Computed values

compound & space group & system & theory & remark & result \\
\hline
bare TiN(100) & - & reaction SiMe3(NMe2) → SiMe3* + NMe2* (dissociative adsorption), 1.16 nm² cell & RPBE//r2SCAN+rVV10 & not checked against measurements; its electronic state is in doubt & pre-reaction adsorption energy, negative when bound 0.68 eV \\
dissociation of adsorbed CH$_3$CNHCH$_3$ into adsorbed CH$_3$CNHCH$_2$ and H on Ru(10$\bar{1}$5) & - & - & harmonic transition-state theory on r2SCAN+rVV10//rev-vdW-DF2 & the same calculation in rev-vdW-DF2 missed its lab check on barriers & log10 of the forward rate coefficient in s⁻¹ at 200 °C 7.6; log10 of the forward rate coefficient in s⁻¹ at 300 °C 8.4; log10 of the forward rate coefficient in s⁻¹ at 400 °C 9.0; log₁₀(k_−1/s⁻¹), reverse step, per site with θ = 1 for each reacting adsorbate, T = 300 °C 4.5 \\
gaseous InBrI & - & name: bromoiodoindium & ωB97M-V//ωB97X-D3(BJ) & - & In 5s contribution to the orbital from which the electron is removed in vertical ionisation 36 %; I 5p contribution to the orbital from which the electron is removed in vertical ionisation 25 %; Br 4p contribution to the orbital from which the electron is removed in vertical ionisation 18 %; In 5p contribution to the orbital from which the electron is removed in vertical ionisation 16 %; hole-orbital weight outside the occupied free-atom shells (vertical ionization) 5 %; rms radius of the hole orbital for vertical ionization 2.3 Å \\
amorphous Ir$_{80}$Si$_{20}$ (a-Ir$_{80}$Si$_{20}$) & - & melt-quenched, atoms at rest & PBEsol + Kubo-Greenwood & the same calculation in r2SCAN missed its lab check on glasses; a learned potential made the glass & residual electrical resistivity ρ$_{res}$ 126 μΩ cm \\
tetragonal (P42/nmc) Hf0.25Zr0.75O2 with Ce on 3.12% of the cation sites & - & stress-free, one quasi-random Zr24Hf7CeO64 cell & r2SCAN+rVV10 & this method missed its lab check & mean static k value at fixed strain 52.9; smallest principal component of the clamped static dielectric tensor 18.6; intermediate principal value of the clamped static dielectric tensor 68.3; largest principal static dielectric constant at fixed strain 71.8 \\
SiGe (F-43m) at a substitutional Pb doping level of 7.3×10²⁰ cm⁻³ (Si-site dopant fraction x = 3.12%) & - & ordered alloy, periodic array of neutral dopants, at the undoped r2SCAN lattice, no spin-orbit coupling & HSE06 on r2SCAN geometries & this method missed its lab check & calculated energy gap change due to doping, between the band edges of host character -0.069 eV \\
cyclo[C(CH2CH3)CH2CH2CH2CH2CH2] adsorbed on Mo(111) & - & - & rev-vdW-DF2 & - & smallest bond length between C of the adsorbate and Mo of the surface 2.24 Å; smallest bond length between H of the adsorbate and Mo of the surface 1.99 Å; longest intra-adsorbate C-C bond length 1.53 Å; d_C–H of the adsorbed species 1.17 Å \\
θ-CuGa2 & P4/mmm & - & RPBE & not checked against measurements & λ 0.468; λ$_{tr}$ (∥ a) 0.489; transport electron-phonon coupling strength λ$_{tr}$ for current along c 0.422; logarithmic average phonon frequency ω$_{log}$ 11.8 meV \\
aqueous equilibrium [Cu(C2O4)(H2O)]⁻ + C2O4²⁻ ⇌ [Cu(C2O4)2]³⁻ + H2O & - & ligand, in any protonation state: oxalate & PBE0-D3(BJ)/SMD//B3LYP-D4 with 12 explicit outer waters & the same calculation in ωB97M-V/SMD missed its lab check; the method's mean absolute error on like measurements is 2.2 log units & log10 of the association constant at 25 °C -0.2 \\
an isolated pair of neutral Be and As atoms & - & lowest electronic state found, relative to the separate atoms & scalar-relativistic r2SCAN & not checked against measurements & V(r = 0.8 Å) 64.71 eV; V(r = 0.9 Å) 42.38 eV; V(r = 1 Å) 28.41 eV; V(r = 1.1 Å) 19.05 eV; V(r = 1.2 Å) 12.51 eV; V(r = 1.3 Å) 7.952 eV \\
tungsten (W) & Im$\bar{3}$m, no. 229 & free-standing (110) slab, 2.24 nm thick,, 10 atomic layers, 300 K, current along [001] & PBEsol + non-self-consistent spin-orbit coupling on rescaled r2SCAN geometries & not checked against measurements & Sharvin conductance per unit width 28.2 G₀/nm; area-specific ballistic conductance G$_{bal}$/A 0.978 ×10¹⁵ S/m²; (G$_{bal}$/A)/(G$_{bal}$/A)_bulk 1.10; (σ/τ)/(σ/τ)_bulk at equal constant τ 0.949 \\
silicon (Si) & - & Sb–C complex (Sb$_{Si}$–C$_{i}$), charge 0, spin 1/2, about Cs symmetry, nucleus: Si with 4 Si at 2.33 to 2.36 Å, 3.71 Å from the atom with the most spin, mean of 2 alike & PBEsol on HSE06 geometries & the isotropic part lacks core polarization & isotropic HFCC of ²⁹Si -15.2 MHz; axial component b of the ²⁹Si hyperfine tensor (A∥ = a + 2b) -2.78 MHz \\